Calculations on P63mc ZnO containing 2.6×10²¹ cm⁻³ of Hf_Zn substitutional defects (6.25% of Zn sites) (non-SOC calculation, ordered array of charge-neutral dopants, undoped r2SCAN cell parameters, dopant point group 3m) with LAK on r2SCAN geometries (remark: not checked against measurements; another form is close in energy, and other methods may prefer it) yield an energy shift of the top of the valence band on doping, with the cores of the host atoms lined up of 0.009 eV, a spectral weight retained by the valence band edge of 63 %, a Hf contribution to the valence band maximum of 0.1 %, a CBM energy of the doped crystal relative to the pristine CBM, after alignment at the host cores of -0.142 eV, an unfolded weight at the conduction band edge E_c of 94 % and a Hf share of the CB edge of 2.7 %. Calculations on the gas-phase dissociation AsMe2(OiPr) → AsMe2 + OiPr with ωB97M-V//ωB97X-D3(BJ) (remark: not checked against measurements) yield a bond dissociation energy (BDE) at 0 K of 3.11 eV. Calculations on a Zn atom (bonded to 5 O; to 6 O without the defect; 2.62 Å from the defect) at an O vacancy with one H 4.2 Å away (charge -1; as H on metal; the missing O was bonded to 1 In and 3 Zn; the metals nearest to the vacant site are Ga at 1.5 Å, In at 1.8 Å, Zn at 2.5 Å, Zn at 2.6 Å and Zn at 3.3 Å) in amorphous InGaZnO_x (In/Ga/Zn molar ratio 1/1/4) with LAK on r2SCAN geometries (remark: such values missed their lab check; a learned potential made the glass; metals trap two of the electrons, and in HSE06 such forms are almost never as stable as charge +1) yield a ⁶⁷Zn quadrupolar coupling constant C_Q of 19.9 MHz. With r2SCAN ΔSCF on HSE06 geometries, we obtain for an O atom (bonded to 3 Si at 1.73 to 1.96 Å; 0.4 Å from the defect's centre; 1.1 Å into the 4H-SiC from the interface) at a C vacancy (charge 0; 0.8 Å into the 4H-SiC from the interface) in a stack of 4H-SiC(11-20)/SiO2 interface structure (remark: atoms' shifts narrowly missed their lab check; one small model of the interface; atoms move off their sites; includes this model's interface dipole) a ΔBE(O 1s) vs. the interior mean of defect-free amorphous SiO2 of 0.22 eV. With RPBE on rescaled r2SCAN geometries, we obtain for the N_i–N_i defect pair in Mo (Im-3m, no. 229) (108-site supercell, N–N distance 2.83 Å, 2 shared host neighbors, each N coordinated by 6 Mo) (remark: not checked against measurements; the interaction reaches far, so further shells and periodic images may matter) a binding energy E_b (positive values indicate an attractive interaction) of 0.286 eV. Calculations on a recoiling Sb atom in Sb2Te3 (tetradymite structure, bonded to 6 Te, 140-atom cell at 0 K, at r2SCAN+rVV10's lattice, kicked about 3° off [11-20], 43° from pointing at a bonded neighbour, on a line that passes 0.2 Å from the Sb atom 4.3 Å ahead, one trajectory after a recoil of 7.57 eV) with PBEsol on r2SCAN geometries (remark: not checked against measurements) yield a stored energy of the relaxed damage of 2.16 eV. With LAK on r2SCAN geometries, we obtain for an O atom (bonded to 1 In and 2 Ga; 3.82 Å from the defect) at interstitial H (charge -1; as a hydroxyl; nearest metals Ga at 2.5 Å, In at 2.7 Å, Ga at 2.8 Å, Ga at 3.0 Å and In at 3.1 Å) in amorphous In-Ga oxide (In:Ga = 1:2) (remark: such values missed their lab check; a learned potential made the glass; metals trap two of the electrons, and in HSE06 such forms are almost never as stable as charge +1) a ¹⁷O NMR quadrupolar coupling parameter C_Q of 4.94 MHz. With DFT (r2SCAN), we obtain for Li on Be's site next to a vacancy of O in wurtzite BeO (P63mc) (in its lowest form at each charge) (remark: not checked against measurements) a minimum principal component of the elastic dipole tensor for q = 0 (positive = expansive) of 4.8 eV, an intermediate eigenvalue of the elastic dipole tensor in charge state 0 (positive for lattice expansion) of 5.9 eV and a maximum eigenvalue of the elastic dipole tensor P_ij for q = 0 (positive = expansive) of 6.7 eV. Calculations on a rhenium-on-aluminum substitution in luzonite-type Ga0.75Al0.25As (alloy with an ordered atomic arrangement) with DFT (r2SCAN) (remark: the spin is unsure) yield an unpaired electron count at charge +2 of 2, an unpaired electron count at charge +1 of 1, an unpaired electron count at charge 0 of 0.0, an unpaired electron count at charge -1 of 1, a m_loc(Re), q = +2, PAW-sphere projection of 1.44 Bohr magnetons and a m_loc(Re), q = +1, PAW-sphere projection of 0.74 Bohr magnetons. With DFT (r2SCAN), we obtain for an O atom (bonded to 2 Ga and 1 Zn; 3.62 Å from the defect) at interstitial H (charge -1; as a hydroxyl; nearest metals Ga at 2.3 Å, Ga at 2.6 Å, Zn at 2.6 Å, Ga at 2.7 Å and In at 2.9 Å) in amorphous In-Ga-Zn oxide (In:Ga:Zn = 3:2:1) (remark: such values missed their lab check; a learned potential made the glass; it may ionize in a larger cell; metals trap two of the electrons, and in HSE06 such forms are almost never as stable as charge +1) a ¹⁷O NMR quadrupolar coupling parameter C_Q of 5.25 MHz and a quadrupolar asymmetry of 0.61. Calculations on an O atom (bonded to 1 Si at 1.62 Å, 1 Ga at 2.16 Å and 1 In at 2.18 Å; bonded to the added Si; 2.5 Å into the amorphous InGa3Zn2O8 from the interface) at Si on Ga's site with added H (charge +2; 1.8 Å into the amorphous InGa3Zn2O8 from the interface) in a stack of a-HfO2/a-InGa3Zn2O8 stack with PBEsol ΔSCF on HSE06 geometries (remark: atoms' shifts narrowly missed their lab check; one small model of the interface; includes a wider rearrangement of the stack) yield an O 1s core-level shift relative to the same atom in the defect-free structure of 1.07 eV, an initial-state contribution to the O 1s core-level shift relative to the same atom without the defect of 0.68 eV and a final-state relaxation contribution to the O 1s BE shift vs. the same atom with no defect of 0.39 eV. Calculations on a palladium-on-zinc substitution in ZnO (charge +2, spin 1, about C3v symmetry, nucleus: Pd with 5 O at 1.99 to 2.01 Å, part of the defect and with the most spin) with DD-PBE0 on HSE06 geometries yield a ∫(ρ↑ − ρ↓) dV over the atom's Voronoi cell of 0.926 electrons. Calculations on a magnesium–zinc defect pair (Mg(Al)–Zn(Al)) in AlN (charge +1, spin 3/2, about C1 symmetry, nucleus: Mg with 4 N at 1.98 to 2.25 Å, part of the defect, 2.25 Å from the atom with the most spin) with PBEsol on HSE06 geometries (remark: the ground state is unsure; the isotropic part lacks core polarization) yield an isotropic HFCC of magnesium-25 of 2.41 MHz and an anisotropic ²⁵Mg hyperfine coupling constant b (A∥ = a + 2b) of -0.46 MHz. With DFT (r2SCAN), we obtain for an O atom (bonded to 1 In and 4 Zn; 3.57 Å from the defect) at interstitial H (charge -1; as H on metal; nearest metals Zn at 1.7 Å, In at 1.8 Å, Zn at 2.7 Å, Zn at 2.8 Å and Zn at 3.0 Å) in amorphous In-Ga-Zn oxide (In:Ga:Zn = 2:1:3) (remark: not checked against measurements; a learned potential made the glass; usually not the lowest form at this charge; includes a lasting rearrangement of the glass; without the cell's charged background, about 0.2 eV higher per unit of positive charge; with the core hole its sign may differ) an O 1s binding energy shift in the initial-state approximation, relative to the O mean in the pristine film of 0.49 eV and an initial-state O 1s core-level shift (CLS) from the same atom's binding energy in the pristine structure of -0.09 eV. Calculations on the aqueous cleavage of the Si-O bond of Si(OH)2-O in the ring Si(OH)2O(SiH2O)2 (a cluster model of strained SiO2) by HF with HCl (3 additional explicit water molecules, 1 M preassociated etchant, associative pathway) with ωB97M-V/SMD//B3LYP-D4 (remark: this method missed its lab check) yield a G_rel of the reactant complex (RC) at 25 °C, with the infinitely separated reactants set to zero of 19.2 kJ mol⁻¹, an activation free energy ΔG‡ from the isolated reactants to TS1 at 25 °C (H transfer with formation of the Si-F bond) of 58.9 kJ mol⁻¹, a free-energy difference at 25 °C (first intermediate, an adduct, minus separated reactants) of 31.7 kJ mol⁻¹, a G_rel of intermediate 2 (adduct, 25 °C, reference: reactants at infinite separation) of 46.1 kJ mol⁻¹ and a Gibbs energy ΔG of the post-reactive complex relative to the reactants at infinite separation (25 °C) of -11.8 kJ mol⁻¹. Calculations on a Si atom (bonded to 3 O at 1.56 to 1.59 Å; 4.1 Å from the defect's centre; 0.6 Å into the amorphous SiO2 from the interface) at an O vacancy with added S (charge +6; 2.8 Å into the amorphous InGaZnO4 from the interface) in a stack of a-SiO2/a-InGaZnO4 stack with PBEsol ΔSCF on HSE06 geometries (remark: atoms' shifts narrowly missed their lab check; one small model of the interface; includes a wider rearrangement of the stack; an unsure alignment; atoms move off their sites; the passivant doesn't stay bonded at the defect; the frozen core made Si's shifts 12% too large in test molecules) yield a ΔBE(Si 2p) vs. the interior mean of defect-free amorphous SiO2 of 1.04 eV, a silicon 2p chemical shift excluding final-state screening, referred to the average photoemission line inside the amorphous SiO2 film without the defect of 1.58 eV and a Si 2p final-state shift, referenced to the mean peak position in the interior of the pristine amorphous SiO2 of -0.54 eV.